Calculated properties

[HSE06-D3(BJ)//r2SCAN+rVV10] biaxially strained (−3.0%) clean Ge(001)-(2×1), neutral Te atom on Ge's site, in-plane supercell area 1.20 nm² (remark: r2SCAN+rVV10 missed its lab check; its electronic state is in doubt; may include the trapping of the dopant's carrier): ΔE_seg (L9 → L3, trough site between dimer rows), <0 favourable = -1.24 eV
[rev-vdW-DF2//r2SCAN+rVV10] clean Si(001)-2×1 with its top two layers of Ge, neutral S atom on Si's site, in-plane supercell area 2.36 nm² (remark: r2SCAN+rVV10 missed its lab check; may include the trapping of the dopant's carrier): ΔE_seg (L9 → L3, trough site between dimer rows), <0 favourable = -0.54 eV, E_seg(9→3), site below a dimer row, negative = favourable = -1.36 eV, E_seg(9→4), inter-row site, negative = favourable = -0.21 eV
[RPBE//r2SCAN+rVV10] biaxially strained (−3.0%) clean Ge(001)-(2×1), neutral S atom on Ge's site, in-plane supercell area 1.20 nm² (remark: r2SCAN+rVV10 missed its lab check; includes a rearrangement of the surface; the dopant has lost some of that site's bonds): ΔE_seg (L9 → L3, trough site between dimer rows), <0 favourable = -0.61 eV, E_seg(9→4), site below a dimer row, negative = favourable = -1.06 eV